RPBE run on YScZn in #129, (001) surface plane finished: DFT (RPBE) adsorption energy for N* = -2.19 eV
RPBE run on Y₃InO in #221, (100) surface plane finished: DFT (RPBE) adsorption energy for N* = -2.90 eV
RPBE run on Sc₃Si in #221, (100) surface plane finished: DFT (RPBE) adsorption energy for N* = -3.39 eV
RPBE run on ErMnGe in #62, (101) surface plane finished: DFT (RPBE) adsorption energy for N* = -1.67 eV